Calculated properties

When N_{O} in monoclinic Ga1 In1 O4 Zn1 in P2/m (Ga and Zn ordered in rows, charge 0, spin 1/2, on the O site with 2 Ga and 2 Zn at a mean 2.03 Å, about Cs symmetry, nucleus: Zn with 4 O at 1.95 to 1.99 Å, 2.5 Å from the atom with the most spin) is calculated with HSE (remark: the isotropic part lacks core polarization), the smallest-magnitude principal value of the ⁶⁷Zn hyperfine tensor is -11.5 MHz, the intermediate-magnitude principal value of the ⁶⁷Zn hyperfine tensor is -18.8 MHz and the zinc-67 hyperfine interaction along the principal axis of strongest coupling is -19.1 MHz.
When V_{O} in zincite (ZnO) (charge +1, spin 1/2, about C3v symmetry, nucleus: Zn with 4 O at 1.96 to 2.00 Å, 3.17 Å from the atom with the most spin, mean of 6 alike) is calculated with HSE (remark: this charge is never the stable one; the isotropic part lacks core polarization), the smallest-magnitude principal value of the ⁶⁷Zn hyperfine tensor is 2.17 MHz, the intermediate-magnitude principal value of the ⁶⁷Zn hyperfine tensor is 2.34 MHz and the zinc-67 hyperfine interaction along the principal axis of strongest coupling is 2.97 MHz.